We ran HSE06 on interstitial O in wurtzite GaN (P63mc) (net spin 1 μB at charge -1 and 0 μB at charge -2, in a metastable form at charge -1) (remark: one charge is never the lowest (negative U)) and found that its configuration-coordinate difference ΔQ between the q = -1 and q = -2 equilibrium geometries is 2.65 amu^½ Å and its maximum atomic displacement between charge states -1 and -2 is 0.22 Å.
When the gas-phase dissociative ionization e⁻ + Si(vinyl)F2 → Si(vinyl)F + F⁺ + 2 e⁻ is calculated with CCSD(T)//ωB97X-D3(BJ) (remark: not checked against measurements), the thermochemical reaction threshold ΔE(0 K) is 22.35 eV.
We ran r2SCAN on an O atom (bonded to 2 In, 1 Ga and 1 Zn; 3.49 Å from the defect) at interstitial H (charge +1; as a hydroxyl; nearest metals In at 2.5 Å, Zn at 2.6 Å, Zn at 2.8 Å, Ga at 2.9 Å and Zn at 3.2 Å) in amorphous InGaZnO4 of low density (5.53 g/cm³) (remark: such values missed their lab check; a learned potential made the glass) and found that its C_Q(¹⁷O) is -2.24 MHz and its η_Q is 0.69.
We ran transition-state theory on r²SCAN+rVV10 on the reaction O-H* + (O)2Zr(C5H5)(NMe2)* → (O)3Zr(C5H5)* + HNMe2 (later ligand exchange; following O-H* + ZrCp(NMe2)3 → O-Zr(C5H5)(NMe2)2* + HNMe2 and then O-H* + O-Zr(C5H5)(NMe2)2* → (O)2Zr(C5H5)(NMe2)* + HNMe2; the grafted Zr is bonded to three O of the surface) on hydroxylated monoclinic ZrO₂(1̄11) with 4.5 bridging OH/nm² (surface cell area 1.33 nm²) (remark: this method missed its lab check on barriers; the products lie above the transition state) and found that its log k (base 10, s⁻¹), 100 °C is -0.6, its log k (base 10, s⁻¹), 200 °C is 2.2, its log k (base 10, s⁻¹), 300 °C is 4.1 and its log k (base 10, s⁻¹), 400 °C is 5.4.
We ran HSE06 on r²SCAN+rVV10 geometries on polar o-ZrO₂ with 6.25% of the cations replaced by Si (epitaxially strained to the (111) plane of the polar phase at 0% biaxial strain, in its own lowest-energy orientation, single Zr₃₀Si₂O₆₄ SQS) (remark: not checked against measurements) and found that its energy difference from the polar Pca2_1 film, E − E_film(Pca2_1) is 0.0 meV per formula unit.
When CH₂CHCCH₂O/Ru(101̄5) is calculated with r²SCAN+rVV10//rev-vdW-DF2 (remark: the same calculation in rev-vdW-DF2 missed its lab check), the ΔE_f (vs. CH₄(g), H₂O(g), H₂(g)) is 2.87 eV.
We ran r2SCAN on an O atom (bonded to 1 Ga and 3 Zn; 3.86 Å from the defect) at an O vacancy (charge +2; the missing O was bonded to 2 In, 1 Ga and 1 Zn; nearest metals Zn at 2.0 Å, In at 2.2 Å, Ga at 2.3 Å, In at 2.6 Å and Zn at 3.1 Å) in non-crystalline In–Ga–Zn oxide with [In]:[Ga]:[Zn] = 4:2:3 (remark: such values missed their lab check; a learned potential made the glass) and found that its C_Q(¹⁷O) is 2.26 MHz and its η_Q is 0.75.
We ran r²SCAN+rVV10 on polar o-Hf₀.₅Zr₀.₅O₂ with 3.12% of the cations replaced by Mg and 1.56% of the O sites left vacant as compensation ((001) layer strained biaxially by +1%, random alloy modelled by a single Zr₁₆Hf₁₅MgO₆₃ SQS, no domain walls, long axis as 1 and polarization direction as 3, fluorite taken as the nonpolar reference) and found that its clamped-ion contribution to the piezoelectric constant e33 is 0.58 C/m², its relaxed-ion minus clamped-ion piezoelectric constant e33 is -2.24 C/m² and its frozen-ion elastic constant C33 is 424 GPa.
We ran LAK ΔSCF on r²SCAN geometries on an O atom (neighbours In at 2.10 Å (which has 5 O), In at 2.10 Å (5 O), In at 2.19 Å (6 O)) in amorphous In-Ga-Zn oxide (In:Ga:Zn = 10:1:1) (defect-free, quenched sample 2) (remark: not checked against measurements; a learned potential made the glass) and found that its O 1s XPS binding energy shift vs. the mean over O atoms in the defect-free film is -0.23 eV.
We ran ωB97M-V//r²SCAN+rVV10 on the reaction Hf(NMe2)3* + F* + Ga(NMe2)3(g) → Hf(NMe2)4* + GaF(NMe2)2(g) at a top Hf atom (originally bonded to 5 F and 1 O) on amorphous HfO₂ with 6.7 F/nm² (surface unit cell of 1.19 nm²) (remark: not checked against measurements; a state may be metastable; one patch of a glass that a learned potential made; the surface is metastable, as it has a lower form) and found that its energy of reaction for ligand uptake is 1.66 eV.
We ran scalar-relativistic r²SCAN on a single gas-phase pair of neutral Ge atoms (lowest-energy state found, zero impact parameter, as a function of c.m. collision energy) (remark: not checked against measurements) and found that its apsis of the collision at 1 eV is 1.728 Å, its apsis of the collision at 3 eV is 1.639 Å, its apsis of the collision at 10 eV is 1.467 Å, its apsis of the collision at 30 eV is 1.255 Å, its apsis of the collision at 100 eV is 1.004 Å and its apsis of the collision at 300 eV is 0.798 Å.
We ran ωB97X-D3(BJ) on gaseous IrH(PF3)2 (name: hydridobis(trifluorophosphine)iridium) and found that its Hirshfeld charge on Ir is -0.08 e, its Hirshfeld charge on H is 0.00 e and its Hirshfeld charge on each trifluorophosphine ligand is 0.04 e.